Simulation summary

Na2Al(OH)4Cl (space group P4/nmm) / r2SCAN meta-GGA / constant-volume specific heat capacity at 298 K: 1.09 J/(g K)